DFT results

| Formula | Case | Method | Remark | Final-state energy on the reaction path, measured from the unreacted neutral dangling bond and isolated NH$_3$ [eV] |
|---|---|---|---|---|
| near-interface Si dangling bond with three C back-bonds at Al$_2$O$_3$/4H-SiC(0001) | 0.8 Å into the 4H-SiC from interface 1, the Si face, (0001), of 4H-SiC against Al2O3, total charge 0, reaction: Si• + NH3 → Si-NH2 + H | HSE | one path at one site in one model; an end point may not be fully relaxed; not checked against measurements | -0.04 |